Q: What does RPBE//rev-vdW-DF2 give for the reaction Hf(N(CH3)2)2(NH)* → Hf(N(CH3)2)2* + NH* on Hf/N-terminated HfN(100) (remark: this method puts whole depositions too far uphill; the program warned about an electronic state)?
A: The energy of reaction with all species adsorbed separately is 1.26 eV.

Q: What does optB88-vdW//rev-vdW-DF2 give for the reaction CHOH* → HCO* + H* on Si-terminated tetragonal WSi2(112) (remark: not checked against measurements; the surface itself rearranges)?
A: The energy of reaction with all species adsorbed separately is -0.74 eV.

Q: What does optB88-vdW//r2SCAN+rVV10 give for the reaction HfCp(NMe2)3 → C11H22HfN3* + H* (by C-H scission; HfCp(NMe2)3 = (cyclopentadienyl)tris(dimethylamido)hafnium) at a full inhibitor layer of hexafluoroacetylacetone (enol) (bound by Hhfac → C5HO2F6* + ½ H2; 2.0 per nm²), less one molecule per cell, on clean W(110) (supercell area of 1.48 nm²) (remark: not checked against measurements)?
A: The reaction energy to the adsorbed products, relative to the separated reactants is -2.54 eV.

Task: estimate the RPBE//rev-vdW-DF2 result for the reaction Ru(EtCp)(dmpd)* → Ru(cyclo[C(CHCH3)CHCHCHCH])(dmpd)* + H* on Ru(0001) (dmpd: 2,4-dimethylpentadienyl) (remark: this method puts whole depositions too far uphill; an adsorbed state has a lower form, perhaps behind a barrier).
Answer: energy of reaction with all species adsorbed separately -1.11 eV

Task: estimate the HSE06-D3(BJ)//r2SCAN+rVV10 result for the reaction O-H* + SiH4 → O-SiH3* + H2 on SiOCH, modeled as methylated amorphous SiO2 with 2.8 Si-CH3 and 1.4 OH per nm² (supercell area of 1.45 nm²) (remark: not checked against measurements; one patch of a glass that a learned potential made; the slab may have a lower form).
Answer: reaction energy to the adsorbed products, relative to the separated reactants -1.00 eV, reaction energy from the separated reactants to the separated products -0.94 eV and E_des of the gaseous product 0.06 eV

Q: What does rev-vdW-DF2 give for splitting of chemisorbed MoOI4 into adsorbed MoI4 and an oxygen adatom on Si-terminated MoSi2(112) with the tetragonal structure (remark: this method puts whole depositions too far uphill; the surface itself rearranges)?
A: The energy of reaction with all species adsorbed separately is -0.19 eV.

Task: estimate the rev-vdW-DF2 result for *SiHI → *SiH + *I on CoSi2(111) (Si-terminated) (remark: not checked against measurements).
Answer: energy of reaction with all species adsorbed separately -0.34 eV

Task: estimate the r2SCAN+rVV10//rev-vdW-DF2 result for the dissociation of adsorbed HBr into adsorbed Br and H on Al-terminated Al3Ta(110) (remark: not checked against measurements).
Answer: energy of reaction with all species adsorbed separately -1.42 eV

Task: estimate the r2SCAN+rVV10//rev-vdW-DF2 result for the reaction Ir(EtCp)(cod)* + O* → Ir(cod)* + cyclo[C(CH2CH3)(O)CHCHCHCH]* on Ir(111) (cod: 1,5-cyclooctadiene) (remark: this method puts whole depositions too far uphill).
Answer: energy of reaction with all species adsorbed separately -2.68 eV

Task: estimate the r2SCAN+rVV10//rev-vdW-DF2 result for the H-elimination step cyclo[CH2CH2CH2CH2CH]* → cyclo[CH2CH2CH2CHCH]* + H* on an Rh(211) slab (remark: not checked against measurements; the slab's lower magnetic state isn't used).
Answer: energy of reaction with all species adsorbed separately -0.58 eV

Q: What does optB88-vdW//rev-vdW-DF2 give for the Mo(110) surface reaction step MoO2Br2(s) + SiH3(s) → MoO2Br(s) + SiH3Br(s), with (s) denoting an adsorbed surface species (remark: this method puts whole depositions too far uphill)?
A: The energy of reaction with all species adsorbed separately is 0.98 eV.

Q: What does HSE06-D3(BJ)//r2SCAN+rVV10 with a CCSD(T) cluster correction give for the reaction CH3* + H* → CH2* + H2(g) (elimination from an adsorbed fragment; the group's H leaves with the other site's H, and its C atom bonds to that site) at two neighbouring top atoms (Si-CH3 and Si-H) on otherwise H-passivated 4H-SiC (0001) surface (simulation cell of area 0.98 nm²) (remark: not checked against measurements)?
A: The E(separated products) − E(initial state) is 2.75 eV, the reaction energy (to the adsorbed products, before desorption) is 2.70 eV and the E_des of the gas-phase product is 0.06 eV.

Task: estimate the r2SCAN+rVV10 result for the reaction O-H* + Hf(NEtMe)4 → O-Hf(NEtMe)3* + HNEtMe (Hf(NEtMe)4 = tetrakis(ethylmethylamido)hafnium) at a full inhibitor layer of acetylacetone (enol) (bound by Hacac + OH* → C5H7O2* + H2O; 3.3 per nm²) on a-HfO2 with a surface OH coverage of 6.7 per nm² (supercell area of 1.19 nm²) (remark: not checked against measurements; a surface atom is drawn up, over an unknown barrier; one patch of a glass that a learned potential made).
Answer: reaction energy to the adsorbed products, relative to the separated reactants 0.43 eV and reaction energy from the separated reactants to the separated products 0.71 eV

Task: estimate the rev-vdW-DF2 result for the surface reaction Mo(NH)(CO)2(ads) → Mo(CO)2(ads) + NH(ads) on Mo/N-terminated β-Mo2N(001) (remark: this method puts whole depositions too far uphill; the surface itself rearranges).
Answer: energy of reaction with all species adsorbed separately -0.48 eV

Q: What does optB88-vdW//rev-vdW-DF2 give for the reaction TaCp(CO)2* → TaCp(CO)* + CO* on Si-terminated TaSi2(10-12) (remark: this method puts whole depositions too far uphill; the surface itself rearranges)?
A: The energy of reaction with all species adsorbed separately is -0.49 eV.

Q: What does RPBE//rev-vdW-DF2 give for SiCl3OC(CH3)(CHC(CH3)(O))(a) → SiCl2OC(CH3)(CHC(CH3)(O))(a) + Cl(a) on NiSi2 (111) with Si termination (remark: not checked against measurements; a lower, chelated state may have been missed)?
A: The energy of reaction with all species adsorbed separately is -0.92 eV.

Task: estimate the r2SCAN+rVV10 result for the etch step *Ga + *OH + HI(g) → *Ga-I + H2O(g) (HI turning OH into H2O) on GaN (0001) face bearing H2O on one in four first-layer Ga atoms and OH on all the others (cell area 1.05 nm²) (remark: not checked against measurements; the polar slab has an unscreened field; the surface is metastable, as it has a lower form).
Answer: reaction energy from the separated reactants to the separated products -0.62 eV

Task: estimate the rev-vdW-DF2 result for the reaction CCCC* → 2 C2* on Ni/Si-terminated NiSi(111) (remark: not checked against measurements).
Answer: energy of reaction with all species adsorbed separately -0.16 eV

Q: What does rev-vdW-DF2 give for the elementary step Co(CO)* + * → Co* + CO* on Co(0001) (remark: this method puts whole depositions too far uphill)?
A: The energy of reaction with all species adsorbed separately is -0.07 eV.

Task: estimate the HSE06-D3(BJ)//r2SCAN+rVV10 result for the reaction B (adatom) + Si (top layer) → B (top layer) + Si (adatom) (an adatom's exchange into the top layer) on clean Si0.75Ge0.25(001)-2×1, strained to the lattice of Si (−1.0%) (2.36 nm² cell) (remark: not checked against measurements; one random arrangement of the alloy).
Answer: energy change of the reaction -0.32 eV and reaction energy into the product at the optimal site identified -0.60 eV

Q: What does r2SCAN on r2SCAN+rVV10 geometries give for the reaction Si-O + HF → Si-F + H-O of one molecule with one Si-O bond in organosilicate glass (SiCOH) with one methyl group to each Si (modelled as Si22C22O33H66) (at one 1.62 Å bond picked as typical, with the attacked Si bonded to 3 O and 1 C, and the leaving O to 2 Si at an angle of 150° to the bond) (remark: the same calculation in r2SCAN+rVV10 missed its lab check on reaction energies; the glass is a bond-switching model)?
A: The energy of the product minus that of the free molecule plus the empty glass is -0.41 eV.

Task: estimate the rev-vdW-DF2 result for splitting of CHNH* into CH* + NH* on the mixed cobalt/silicon-terminated CoSi(100) surface (remark: not checked against measurements).
Answer: energy of reaction with all species adsorbed separately -0.03 eV

Q: What does optB88-vdW//rev-vdW-DF2 give for the reaction SiHF3* → SiHF2* + F* on Si-terminated Mo3Si(110) (remark: not checked against measurements)?
A: The energy of reaction with all species adsorbed separately is 0.00 eV.

Q: What does rev-vdW-DF2//r2SCAN+rVV10 give for the reaction [C5H7O2]* + Ta(NMe2)5 → NMe2* + [C5H7O2]Ta(NMe2)4* (Ta(NMe2)5 = pentakis(dimethylamido)tantalum) at a full inhibitor layer of acetylacetone (enol) (bound by Hacac → C5H7O2* + ½ H2; 2.7 per nm²) on clean Cu(111) (supercell area of 1.48 nm²) (remark: not checked against measurements; a product has no bond to the surface, and might desorb)?
A: The reaction energy to the adsorbed products, relative to the separated reactants is -1.09 eV.

Task: estimate the HSE06-D3(BJ)//r2SCAN+rVV10 result for the etch step HBr(g) → Br (on 1 Cu) + H (on 1 O) (HBr splitting its H-Br bond, starting over Cu and O) on bare Cu2O(111) (1.24 nm² cell) (remark: not checked against measurements; the surface is metastable, as it has a lower form).
Answer: E(product) − E(separated reactants) -2.31 eV

Task: estimate the optB88-vdW//rev-vdW-DF2 result for SiH2N(CH3)2* → SiHN(CH3)2* + H* on the Si-terminated C54-TiSi2(111) surface (remark: not checked against measurements).
Answer: energy of reaction with all species adsorbed separately 0.21 eV

Task: estimate the rev-vdW-DF2 on r2SCAN+rVV10 geometries result for the reaction Si-N + CH3OH → Si-OCH3 + H-N of one molecule with one Si-N bond in a-SiCN:H with 39 at.% H (modeled as Si36N22C28H54) (for a single typical 1.76 Å bond, target Si 4-fold coordinated by N, leaving N attached to 1 H and 2 Si at 112° and 113° to the bond) (remark: the same calculation in r2SCAN+rVV10 missed its lab check on reaction energies; the glass is a bond-switching model; other bonds change too).
Answer: energy of the product minus that of the free molecule plus the empty glass 1.22 eV

Task: estimate the RPBE//r2SCAN+rVV10 result for the reaction O-H* + Hf(NMe2)4 → O-Hf(NMe2)3* + HNMe2 (first ligand exchange) on TiN(111), with a full layer of O in the places of the next N, and H on one O in three (surface supercell of 0.93 nm²) (remark: not checked against measurements; other bonds change too).
Answer: reaction energy from separated reactants to separated products -1.26 eV and reaction energy excluding product desorption (separated reactants to adsorbed products) 0.25 eV

Q: What does r2SCAN+rVV10 give for the reaction Ge2H6(g) → GeH3* + GeH3* (dissociative adsorption) at the two atoms of one dimer (bare Ge and bare Ge) on Si0.75Ge0.25(001)-(2×1) with H background coverage around the reaction site, fully strained to Si (−1.0%) (surface supercell of 2.36 nm²) (remark: not checked against measurements; one random arrangement of the alloy; other bonds change too; the product isn't quite the equation's)?
A: The energy of the product relative to the separated reactants is -0.67 eV.

Q: What does rev-vdW-DF2 give for the reaction SiC* → C* + Si* on Al-terminated θ-CuAl2(001) (remark: not checked against measurements)?
A: The energy of reaction with all species adsorbed separately is -0.41 eV.

Q: What does RPBE//r2SCAN+rVV10 give for the reaction SiCl2(g) → SiCl2* (addition to dangling bonds; the Si atom bridges the two sites) at the two atoms of one dimer (bare Ge and bare Ge) on Ge(001)-(2×1):H surface, apart from the reacting sites (surface supercell of 2.56 nm²) (remark: not checked against measurements)?
A: The energy of the product relative to the separated reactants is -1.27 eV.

Task: estimate the optB88-vdW//r2SCAN+rVV10 result for the reaction SiMe3(NMe2) → SiMe3* + NMe2* (opening one of the surface's Si-N bonds; SiMe3(NMe2) = (dimethylamino)trimethylsilane) on a-Si3N4 surface at coverages of 4.3 nm⁻² for F and 4.3 nm⁻² for NH (supercell area of 1.16 nm²) (remark: not checked against measurements; its edge-sharing tetrahedra may be unusually reactive; one patch of a glass that a learned potential made; the slab has a lower form).
Answer: reaction energy to the adsorbed products, relative to the separated reactants -0.95 eV